First-principles data

## BaNiO2 in Cmcm, temperature: 600, bands: hse06, carriers: holes, doping: 19
AMSET without the carriers' screening of phonons (r2SCAN's bands fitted to HSE06's, with spin-orbit coupling) results
p-type carrier mobility at 600 K computed with AMSET: 1 cm² V⁻¹ s⁻¹
second-best-axis μ_p at 600 K computed with AMSET: 0.0 cm² V⁻¹ s⁻¹
fraction of hole scattering due to polar phonons in the pure crystal at 600 K: 96 %
polar optical phonon scattering rate of holes in the pure crystal at 600 K: 1194.6 per ps
hole mobility at p = 10¹⁹ cm⁻³ and 600 K (AMSET): 1 cm² V⁻¹ s⁻¹
σ (p = 10¹⁹ cm⁻³, 600 K, AMSET): 1 S/cm

## Ru₂GeSi in P2₁, no. 4, temperature: 600, bands: hse06, carriers: holes, doping: 19
AMSET without the carriers' screening of phonons (r2SCAN's bands fitted to HSE06's, with spin-orbit coupling) results
p-type carrier mobility at 600 K computed with AMSET: 37 cm² V⁻¹ s⁻¹
second-best-axis μ_p at 600 K computed with AMSET: 35 cm² V⁻¹ s⁻¹
fraction of hole scattering due to polar phonons in the pure crystal at 600 K: 92 %
polar optical phonon scattering rate of holes in the pure crystal at 600 K: 30.2 per ps
hole mobility at p = 10¹⁹ cm⁻³ and 600 K (AMSET): 34 cm² V⁻¹ s⁻¹
σ (p = 10¹⁹ cm⁻³, 600 K, AMSET): 67 S/cm

## PbBiTe₄ in P3̄m1, no. 164, temperature: 600, bands: hse06, carriers: holes, doping: 19
AMSET without the carriers' screening of phonons (r2SCAN's bands fitted to HSE06's, with spin-orbit coupling) results
p-type carrier mobility at 600 K computed with AMSET: 26 cm² V⁻¹ s⁻¹
second-best-axis μ_p at 600 K computed with AMSET: 30 cm² V⁻¹ s⁻¹
fraction of hole scattering due to polar phonons in the pure crystal at 600 K: 81 %
polar optical phonon scattering rate of holes in the pure crystal at 600 K: 122.8 per ps
hole mobility at p = 10¹⁹ cm⁻³ and 600 K (AMSET): 25 cm² V⁻¹ s⁻¹
σ (p = 10¹⁹ cm⁻³, 600 K, AMSET): 73 S/cm

## triclinic ruthenium tetraphosphide, temperature: 600, bands: hse06, carriers: holes, doping: 19
AMSET without the carriers' screening of phonons (r2SCAN's bands fitted to HSE06's, with spin-orbit coupling) results
p-type carrier mobility at 600 K computed with AMSET: 45 cm² V⁻¹ s⁻¹
second-best-axis μ_p at 600 K computed with AMSET: 29 cm² V⁻¹ s⁻¹
fraction of hole scattering due to polar phonons in the pure crystal at 600 K: 90 %
polar optical phonon scattering rate of holes in the pure crystal at 600 K: 41.1 per ps
hole mobility at p = 10¹⁹ cm⁻³ and 600 K (AMSET): 34 cm² V⁻¹ s⁻¹
σ (p = 10¹⁹ cm⁻³, 600 K, AMSET): 54 S/cm

## CaLa₂Te₄ in I4̄2d, no. 122
AMSET without the carriers' screening of phonons (r2SCAN's bands fitted to HSE06's, with spin-orbit coupling) results
p-type carrier mobility at 600 K computed with AMSET: 12 cm² V⁻¹ s⁻¹
maximum p-type power factor at 600 K from AMSET: 7.2 μW/(cm K²)
S (AMSET, p = 10¹⁹ cm⁻³, T = 600 K): 372 μV/K
peak p-type ZT at 600 K with an assumed lattice thermal conductivity: 0.32
second-best-axis μ_p at 600 K computed with AMSET: 16 cm² V⁻¹ s⁻¹
polar optical phonon scattering rate of holes in the pure crystal at 600 K: 208.1 per ps

## Rb₄Zn₆Ga₄SnSb₁₂ in I4̄3m, no. 217, temperature: 600, bands: hse06, carriers: holes, doping: 19
AMSET without the carriers' screening of phonons (r2SCAN's bands fitted to HSE06's, with spin-orbit coupling) results
p-type carrier mobility at 600 K computed with AMSET: 36 cm² V⁻¹ s⁻¹
second-best-axis μ_p at 600 K computed with AMSET: 36 cm² V⁻¹ s⁻¹
fraction of hole scattering due to polar phonons in the pure crystal at 600 K: 86 %
polar optical phonon scattering rate of holes in the pure crystal at 600 K: 43.9 per ps
hole mobility at p = 10¹⁹ cm⁻³ and 600 K (AMSET): 29 cm² V⁻¹ s⁻¹
σ (p = 10¹⁹ cm⁻³, 600 K, AMSET): 46 S/cm

## CuZn₂Au₃Si₂Te₈ in P2, no. 3
AMSET without the carriers' screening of phonons (r2SCAN's bands fitted to HSE06's, with spin-orbit coupling) results
p-type carrier mobility at 600 K computed with AMSET: 3 cm² V⁻¹ s⁻¹
maximum p-type power factor at 600 K from AMSET: 2.8 μW/(cm K²)
S (AMSET, p = 10¹⁹ cm⁻³, T = 600 K): 489 μV/K
peak p-type ZT at 600 K with an assumed lattice thermal conductivity: 0.16
second-best-axis μ_p at 600 K computed with AMSET: 3 cm² V⁻¹ s⁻¹
polar optical phonon scattering rate of holes in the pure crystal at 600 K: 156.9 per ps

## Ag₂AuTaTe₄ in P4̄2m, no. 111, temperature: 600, bands: hse06, carriers: holes, doping: 19
AMSET without the carriers' screening of phonons (r2SCAN's bands fitted to HSE06's, with spin-orbit coupling) results
p-type carrier mobility at 600 K computed with AMSET: 109 cm² V⁻¹ s⁻¹
second-best-axis μ_p at 600 K computed with AMSET: 90 cm² V⁻¹ s⁻¹
fraction of hole scattering due to polar phonons in the pure crystal at 600 K: 94 %
polar optical phonon scattering rate of holes in the pure crystal at 600 K: 29.7 per ps
hole mobility at p = 10¹⁹ cm⁻³ and 600 K (AMSET): 71 cm² V⁻¹ s⁻¹
σ (p = 10¹⁹ cm⁻³, 600 K, AMSET): 114 S/cm

## MgZnSb₂ in Pca2₁, no. 29, temperature: 600, bands: hse06, carriers: holes, doping: 19
AMSET without the carriers' screening of phonons (r2SCAN's bands fitted to HSE06's, with spin-orbit coupling) results
p-type carrier mobility at 600 K computed with AMSET: 83 cm² V⁻¹ s⁻¹
second-best-axis μ_p at 600 K computed with AMSET: 55 cm² V⁻¹ s⁻¹
fraction of hole scattering due to polar phonons in the pure crystal at 600 K: 95 %
polar optical phonon scattering rate of holes in the pure crystal at 600 K: 58.5 per ps
hole mobility at p = 10¹⁹ cm⁻³ and 600 K (AMSET): 71 cm² V⁻¹ s⁻¹
σ (p = 10¹⁹ cm⁻³, 600 K, AMSET): 114 S/cm

## Pb4MgSe5 in C2/m, temperature: 600, bands: hse06, carriers: holes, doping: 19
AMSET without the carriers' screening of phonons (r2SCAN's bands fitted to HSE06's, with spin-orbit coupling) results
p-type carrier mobility at 600 K computed with AMSET: 68 cm² V⁻¹ s⁻¹
second-best-axis μ_p at 600 K computed with AMSET: 69 cm² V⁻¹ s⁻¹
fraction of hole scattering due to polar phonons in the pure crystal at 600 K: 97 %
polar optical phonon scattering rate of holes in the pure crystal at 600 K: 127.4 per ps
hole mobility at p = 10¹⁹ cm⁻³ and 600 K (AMSET): 63 cm² V⁻¹ s⁻¹
σ (p = 10¹⁹ cm⁻³, 600 K, AMSET): 102 S/cm

## AgCu₂PSe₄ in I4̄2m, no. 121, temperature: 600, bands: hse06, carriers: holes, doping: 19
AMSET without the carriers' screening of phonons (r2SCAN's bands fitted to HSE06's, with spin-orbit coupling) results
p-type carrier mobility at 600 K computed with AMSET: 51 cm² V⁻¹ s⁻¹
second-best-axis μ_p at 600 K computed with AMSET: 49 cm² V⁻¹ s⁻¹
fraction of hole scattering due to polar phonons in the pure crystal at 600 K: 85 %
polar optical phonon scattering rate of holes in the pure crystal at 600 K: 46.6 per ps
hole mobility at p = 10¹⁹ cm⁻³ and 600 K (AMSET): 36 cm² V⁻¹ s⁻¹
σ (p = 10¹⁹ cm⁻³, 600 K, AMSET): 58 S/cm

## Cu₂ZnIn₂S₅ in Cm, no. 8
AMSET without the carriers' screening of phonons (r2SCAN's bands fitted to HSE06's, with spin-orbit coupling) results
p-type carrier mobility at 600 K computed with AMSET: 14 cm² V⁻¹ s⁻¹
maximum p-type power factor at 600 K from AMSET: 6.7 μW/(cm K²)
S (AMSET, p = 10¹⁹ cm⁻³, T = 600 K): 392 μV/K
peak p-type ZT at 600 K with an assumed lattice thermal conductivity: 0.34
second-best-axis μ_p at 600 K computed with AMSET: 8 cm² V⁻¹ s⁻¹
polar optical phonon scattering rate of holes in the pure crystal at 600 K: 135.4 per ps

## AuAlSnTe₄ in I4̄, no. 82, temperature: 600, bands: hse06, carriers: holes, doping: 19
AMSET without the carriers' screening of phonons (r2SCAN's bands fitted to HSE06's, with spin-orbit coupling) results
p-type carrier mobility at 600 K computed with AMSET: 43 cm² V⁻¹ s⁻¹
second-best-axis μ_p at 600 K computed with AMSET: 42 cm² V⁻¹ s⁻¹
fraction of hole scattering due to polar phonons in the pure crystal at 600 K: 89 %
polar optical phonon scattering rate of holes in the pure crystal at 600 K: 60.5 per ps
hole mobility at p = 10¹⁹ cm⁻³ and 600 K (AMSET): 36 cm² V⁻¹ s⁻¹
σ (p = 10¹⁹ cm⁻³, 600 K, AMSET): 57 S/cm

## Cu3HgZn2GaSiTe8 in P-4, temperature: 600, bands: hse06, carriers: holes, doping: 19
AMSET without the carriers' screening of phonons (r2SCAN's bands fitted to HSE06's, with spin-orbit coupling) results
p-type carrier mobility at 600 K computed with AMSET: 59 cm² V⁻¹ s⁻¹
second-best-axis μ_p at 600 K computed with AMSET: 57 cm² V⁻¹ s⁻¹
fraction of hole scattering due to polar phonons in the pure crystal at 600 K: 95 %
polar optical phonon scattering rate of holes in the pure crystal at 600 K: 56.1 per ps
hole mobility at p = 10¹⁹ cm⁻³ and 600 K (AMSET): 48 cm² V⁻¹ s⁻¹
σ (p = 10¹⁹ cm⁻³, 600 K, AMSET): 76 S/cm

## YRhTe in F4̄3m, no. 216, temperature: 600, carriers: holes, doping: 19
AMSET, without screening, in r2SCAN with spin-orbit coupling results
p-type carrier mobility at 600 K computed with AMSET: 172 cm² V⁻¹ s⁻¹
S (AMSET, p = 10¹⁹ cm⁻³, T = 600 K): 303 μV/K
maximum p-type power factor at 600 K from AMSET: 30.6 μW/(cm K²)

## HgCd₂Te₃ in Cmc2₁, no. 36, temperature: 600, bands: hse06, carriers: holes, doping: 19
AMSET without the carriers' screening of phonons (r2SCAN's bands fitted to HSE06's, with spin-orbit coupling) results
p-type carrier mobility at 600 K computed with AMSET: 19 cm² V⁻¹ s⁻¹
second-best-axis μ_p at 600 K computed with AMSET: 20 cm² V⁻¹ s⁻¹
fraction of hole scattering due to polar phonons in the pure crystal at 600 K: 95 %
polar optical phonon scattering rate of holes in the pure crystal at 600 K: 140.1 per ps
hole mobility at p = 10¹⁹ cm⁻³ and 600 K (AMSET): 17 cm² V⁻¹ s⁻¹
σ (p = 10¹⁹ cm⁻³, 600 K, AMSET): 28 S/cm

## Lu₂Sc₂C₃ in I2₁3, no. 199, temperature: 600, carriers: holes, doping: 19
AMSET, without screening, in r2SCAN with spin-orbit coupling results
p-type carrier mobility at 600 K computed with AMSET: 82 cm² V⁻¹ s⁻¹
S (AMSET, p = 10¹⁹ cm⁻³, T = 600 K): 309 μV/K
maximum p-type power factor at 600 K from AMSET: 24.4 μW/(cm K²)

## LuWB₄ in Pbam, no. 55, temperature: 600, bands: hse06, carriers: holes, doping: 19
AMSET without the carriers' screening of phonons (r2SCAN's bands fitted to HSE06's, with spin-orbit coupling) results
p-type carrier mobility at 600 K computed with AMSET: 169 cm² V⁻¹ s⁻¹
second-best-axis μ_p at 600 K computed with AMSET: 71 cm² V⁻¹ s⁻¹
fraction of hole scattering due to polar phonons in the pure crystal at 600 K: 91 %
polar optical phonon scattering rate of holes in the pure crystal at 600 K: 19.9 per ps
hole mobility at p = 10¹⁹ cm⁻³ and 600 K (AMSET): 140 cm² V⁻¹ s⁻¹
σ (p = 10¹⁹ cm⁻³, 600 K, AMSET): 234 S/cm

## Cu₂CdSiTe₂Se₂ in Fmm2, no. 42
AMSET without the carriers' screening of phonons (r2SCAN's bands fitted to HSE06's, with spin-orbit coupling) results
p-type carrier mobility at 600 K computed with AMSET: 41 cm² V⁻¹ s⁻¹
maximum p-type power factor at 600 K from AMSET: 24.3 μW/(cm K²)
S (AMSET, p = 10¹⁹ cm⁻³, T = 600 K): 365 μV/K
peak p-type ZT at 600 K with an assumed lattice thermal conductivity: 0.60
second-best-axis μ_p at 600 K computed with AMSET: 31 cm² V⁻¹ s⁻¹
polar optical phonon scattering rate of holes in the pure crystal at 600 K: 70.4 per ps

## Hg₄As₃P₅ in P1, no. 1
AMSET without the carriers' screening of phonons (r2SCAN's bands fitted to HSE06's, with spin-orbit coupling) results
p-type carrier mobility at 600 K computed with AMSET: 59 cm² V⁻¹ s⁻¹
maximum p-type power factor at 600 K from AMSET: 14.4 μW/(cm K²)
S (AMSET, p = 10¹⁹ cm⁻³, T = 600 K): 311 μV/K
peak p-type ZT at 600 K with an assumed lattice thermal conductivity: 0.50
second-best-axis μ_p at 600 K computed with AMSET: 56 cm² V⁻¹ s⁻¹
polar optical phonon scattering rate of holes in the pure crystal at 600 K: 54.0 per ps

## GaSi2AsTe6 in R3, temperature: 600, bands: hse06, carriers: holes, doping: 19
AMSET without the carriers' screening of phonons (r2SCAN's bands fitted to HSE06's, with spin-orbit coupling) results
p-type carrier mobility at 600 K computed with AMSET: 16 cm² V⁻¹ s⁻¹
second-best-axis μ_p at 600 K computed with AMSET: 22 cm² V⁻¹ s⁻¹
fraction of hole scattering due to polar phonons in the pure crystal at 600 K: 89 %
polar optical phonon scattering rate of holes in the pure crystal at 600 K: 120.6 per ps
hole mobility at p = 10¹⁹ cm⁻³ and 600 K (AMSET): 14 cm² V⁻¹ s⁻¹
σ (p = 10¹⁹ cm⁻³, 600 K, AMSET): 22 S/cm

## AgZn₂GaTe₄ in I4̄2m, no. 121, temperature: 600, bands: hse06, carriers: holes, doping: 19
AMSET without the carriers' screening of phonons (r2SCAN's bands fitted to HSE06's, with spin-orbit coupling) results
p-type carrier mobility at 600 K computed with AMSET: 43 cm² V⁻¹ s⁻¹
second-best-axis μ_p at 600 K computed with AMSET: 41 cm² V⁻¹ s⁻¹
fraction of hole scattering due to polar phonons in the pure crystal at 600 K: 92 %
polar optical phonon scattering rate of holes in the pure crystal at 600 K: 72.2 per ps
hole mobility at p = 10¹⁹ cm⁻³ and 600 K (AMSET): 35 cm² V⁻¹ s⁻¹
σ (p = 10¹⁹ cm⁻³, 600 K, AMSET): 56 S/cm

## LiCuAsP3 in P-1, temperature: 600, bands: hse06, carriers: holes, doping: 19
AMSET without the carriers' screening of phonons (r2SCAN's bands fitted to HSE06's, with spin-orbit coupling) results
p-type carrier mobility at 600 K computed with AMSET: 65 cm² V⁻¹ s⁻¹
second-best-axis μ_p at 600 K computed with AMSET: 61 cm² V⁻¹ s⁻¹
fraction of hole scattering due to polar phonons in the pure crystal at 600 K: 84 %
polar optical phonon scattering rate of holes in the pure crystal at 600 K: 26.2 per ps
hole mobility at p = 10¹⁹ cm⁻³ and 600 K (AMSET): 45 cm² V⁻¹ s⁻¹
σ (p = 10¹⁹ cm⁻³, 600 K, AMSET): 72 S/cm

## YBiTe₃ in Fddd, no. 70, temperature: 600, bands: hse06, carriers: holes, doping: 19
AMSET without the carriers' screening of phonons (r2SCAN's bands fitted to HSE06's, with spin-orbit coupling) results
p-type carrier mobility at 600 K computed with AMSET: 27 cm² V⁻¹ s⁻¹
second-best-axis μ_p at 600 K computed with AMSET: 26 cm² V⁻¹ s⁻¹
fraction of hole scattering due to polar phonons in the pure crystal at 600 K: 99 %
polar optical phonon scattering rate of holes in the pure crystal at 600 K: 166.6 per ps
hole mobility at p = 10¹⁹ cm⁻³ and 600 K (AMSET): 25 cm² V⁻¹ s⁻¹
σ (p = 10¹⁹ cm⁻³, 600 K, AMSET): 41 S/cm